formula	system	functional	remark	initial state energy (EIS) with respect to the isolated neutral DB, gaseous H2 and a hole at the Si0.75Ge0.25 valence band edge [eV]
SiO2 on Si0.75Ge0.25(001) with the in-plane lattice parameter of the Si0.75Ge0.25 fixed to that of Si	Si dangling bond (backed by two Si and one Ge, a centre of the Pb family) near the interface, 0.9 Å into the Si0.75Ge0.25 from interface 1, total charge +1, reaction: Si-H + H in a bond of the channel → bare Si + H2	HSE06 hybrid DFT	one path at one site in one model; the reactants have a lower arrangement; this method missed its lab check	-0.03